Calculated properties

compound, system, theory, remark, result
Ge(110) with a single hydrogen atom chemisorbed on each first-layer germanium atom, "etch step (*Ge)(*GeH)2GeH + HCl(g) → (*GeH)2GeHCl + *GeH (HCl breaking the Ge-Ge back bond), 1.36 nm² cell", transition-state theory on RPBE//r2SCAN+rVV10, r2SCAN+rVV10 missed its lab check on barriers, log10(r/s⁻¹) for barrier crossing per vacant site from the gas at 1 Torr and 25 °C -32.9; log10(r/s⁻¹) for barrier crossing per vacant site from the gas at 1 Torr and 250 °C -17.3; log10(r/s⁻¹) for barrier crossing per vacant site from the gas at 1 Torr and 600 °C -8.9
Si(110) with a single hydrogen atom chemisorbed on each first-layer silicon atom, "etch step (*Si)(*SiH)2SiBr + HBr(g) → (*SiH)2SiBr2 + *SiH (HBr breaking the Si-Si back bond), 1.25 nm² cell", transition-state theory on HSE06-D3(BJ)//r2SCAN+rVV10 with a CCSD(T) cluster correction, r2SCAN+rVV10 missed its lab check on barriers, log10(r/s⁻¹) for barrier crossing per vacant site from the gas at 1 Torr and 25 °C -36.6; log10(r/s⁻¹) for barrier crossing per vacant site from the gas at 1 Torr and 250 °C -19.4; log10(r/s⁻¹) for barrier crossing per vacant site from the gas at 1 Torr and 600 °C -10.2; common logarithm of the rate coefficient in s⁻¹ for crossing the barrier from the adsorbed state at 25 °C -30.0; common logarithm of the rate coefficient in s⁻¹ for crossing the barrier from the adsorbed state at 250 °C -11.7
"hydroxylated α-Al2O3(0001), with 15.3 bridging OH per nm²", "reaction O-TiCl3* + H2O → O-TiCl2(OH)* + HCl (co-reactant's ligand exchange; following O-H* + TiCl4 → O-TiCl3* + HCl; the grafted Ti is bonded to one O and two OH of the surface), 1.37 nm² cell", transition-state theory on HSE06-D3(BJ)//r2SCAN+rVV10, r2SCAN+rVV10 missed its lab check on barriers; the products lie above the transition state, log10(r/s⁻¹) per free site from the gas at 1 Torr and 100 °C -1.0; log10(r/s⁻¹) per free site from the gas at 1 Torr and 200 °C -0.4; log10(r/s⁻¹) per free site from the gas at 1 Torr and 300 °C 0.0; log10(r/s⁻¹) per free site from the gas at 1 Torr and 400 °C 0.2; common logarithm of the rate coefficient in s⁻¹ for reaction from the adsorbed state at T = 100 °C 0.0; common logarithm of the rate coefficient in s⁻¹ for reaction from the adsorbed state at T = 200 °C 2.5
α-cristobalite SiO2(101) at a hydroxyl coverage of 4.9 nm⁻² (one OH per silanol Si), "reaction O-Ti(OEt)3* + H → O-Ti(OEt)2* + EtOH (ligand's removal by a hydrogen atom; following O-H* + Ti(OEt)4 → O-Ti(OEt)3* + EtOH; the grafted Ti is bonded to one O of the surface), 1.63 nm² cell", transition-state theory on RPBE//r2SCAN+rVV10, not checked against measurements, log10(r/s⁻¹) per free site from the gas at 1 Torr and 100 °C -0.9; log10(r/s⁻¹) per free site from the gas at 1 Torr and 200 °C 0.2; log10(r/s⁻¹) per free site from the gas at 1 Torr and 300 °C 1.0; log10(r/s⁻¹) per free site from the gas at 1 Torr and 400 °C 1.5
"AlN(10-10) terminated by Al–NH2 and N–H groups (one per surface Al and N, respectively)", "reaction N-AlMeCl* + NH2 → N-AlMe(NH2)* + Cl (ligand's substitution by a radical; following N-H* + AlMe2Cl → N-AlMeCl* + CH4; the grafted Al is bonded to one N and one NH2 of the surface), 0.93 nm² cell", transition-state theory on RPBE//r2SCAN+rVV10, not checked against measurements; the products lie above the transition state, log10(r/s⁻¹) per free site from the gas at 1 Torr and 100 °C -9.7; log10(r/s⁻¹) per free site from the gas at 1 Torr and 200 °C -7.3; log10(r/s⁻¹) per free site from the gas at 1 Torr and 300 °C -5.6; log10(r/s⁻¹) per free site from the gas at 1 Torr and 400 °C -4.5
4H-SiC(11-20) surface covered with H atoms, "reaction NH3(g) + H* → NH2* + H2(g) (exchange with a surface group; the two bonds swap partners) at a surface Si atom, 1.07 nm² cell", transition-state theory on RPBE//r2SCAN+rVV10, not checked against measurements, log10(r/s⁻¹) per free site from the gas at 1 Torr and 1100 °C -6.4; log10(r/s⁻¹) per free site from the gas at 1 Torr and 1350 °C -4.9; log10(r/s⁻¹) per free site from the gas at 1 Torr and 1600 °C -3.7
InF3(01-12), "ligand transfer F* + HBr → Br* + HF, which hands Br to a top In atom (originally bonded to 6 F), 1.17 nm² cell", transition-state theory on ωB97M-V//r2SCAN+rVV10, r2SCAN+rVV10 missed its lab check on barriers, "log10(rate/s⁻¹) per free site, from the gas at 1 Torr and 150 °C 4.6; log10(rate/s⁻¹) per free site, from the gas at 1 Torr and 250 °C 4.3; log10(rate/s⁻¹) per free site, from the gas at 1 Torr and 350 °C 4.1; log10 of the unimolecular rate constant in s⁻¹ at 150 °C, adsorbed state to transition state 10.6; log10 of the unimolecular rate constant in s⁻¹ at 250 °C, adsorbed state to transition state 10.9; log10 of the unimolecular rate constant in s⁻¹ at 350 °C, adsorbed state to transition state 11.2"
β-Si3N4(0001) with 6.0 NH2 and 6.0 NH per nm², "etch step (*N)2(*NH)Si(CH3) + HCl(g) → (*N)2(*NH)SiCl + CH4(g) (HCl replacing CH3), 1.50 nm² cell", transition-state theory on RPBE//r2SCAN+rVV10, r2SCAN+rVV10 missed its lab check on barriers; a higher saddle may lie on the way; the saddle may be that of another motion; this method's largest rise lies between other states, log10(r/s⁻¹) for barrier crossing per vacant site from the gas at 1 Torr and 250 °C -9.8; log10(r/s⁻¹) for barrier crossing per vacant site from the gas at 1 Torr and 600 °C -4.3
otherwise bare GaN(10-10), "reaction GeH4(g) + NH2* → NH(GeH3)* + H2(g) (exchange with a surface group; the two bonds swap partners) at a surface Ga atom, a neighbouring N bears H, 1.32 nm² cell", transition-state theory on rev-vdW-DF2//r2SCAN+rVV10, not checked against measurements, "log10(rate/s⁻¹) per free site from the gas at 1 Torr, 700 °C 2.1; log10(rate/s⁻¹) per free site from the gas at 1 Torr, 900 °C 2.2; log10(rate/s⁻¹) per free site from the gas at 1 Torr, 1100 °C 2.2; log10 of the rate constant in s⁻¹ from an intermediate at 700 °C 8.6; log10 of the rate constant in s⁻¹ from an intermediate at 900 °C 9.4; log10 of the rate constant in s⁻¹ from an intermediate at 1100 °C 10.0"
(2×1)-reconstructed Si0.5Ge0.5(100) surface with each dimer atom terminated by one fluorine atom, "etch step (*Ge)(*Si)(*SiF)GeF + HF(g) → (*Ge)(*SiF)GeF2 + *SiH (HF breaking the Ge-Si back bond), at the Ge that starts bonded to F at 1.75, Si at 2.40, Si at 2.47 and Ge at 2.44 Å, whose 2.40 Å bond breaks, 1.22 nm² cell", transition-state theory on HSE06-D3(BJ)//r2SCAN+rVV10, r2SCAN+rVV10 missed its lab check on barriers; one random arrangement of the alloy, log10(r/s⁻¹) for barrier crossing per vacant site from the gas at 1 Torr and 25 °C -21.4; log10(r/s⁻¹) for barrier crossing per vacant site from the gas at 1 Torr and 250 °C -11.0; log10(r/s⁻¹) for barrier crossing per vacant site from the gas at 1 Torr and 600 °C -5.4; common logarithm of the rate coefficient in s⁻¹ for crossing the barrier from the adsorbed state at 25 °C -18.7; common logarithm of the rate coefficient in s⁻¹ for crossing the barrier from the adsorbed state at 250 °C -5.3; common logarithm of the rate coefficient in s⁻¹ for crossing the barrier from the adsorbed state at 600 °C 1.9